First-principles data

Task: estimate the r2SCAN+rVV10 result for tetragonal BaTiO3 (001) (space group P4mm) grown on SrO-terminated SrRuO3(001) and capped by SrO-terminated SrMoO3(001), in short circuit (17 cation planes thick, ending in TiO2, cubic perovskite SrRuO3 and cubic perovskite SrMoO3 strained to fit the film, abrupt single-domain model, polarized away from the top interface, reached by spontaneous reversal from the opposite polarity, planes counted from the interface that the polarization points away from) (remark: not checked against measurements).
Answer: N(EF) in cation plane 7 1.7e-05 per eV per cation, N(EF) in cation plane 8 2e-07 per eV per cation, N(EF) in cation plane 9 3.8e-06 per eV per cation, N(EF) in cation plane 10 1.4e-07 per eV per cation, N(EF) in cation plane 11 2.5e-05 per eV per cation and N(EF) in cation plane 12 1.7e-06 per eV per cation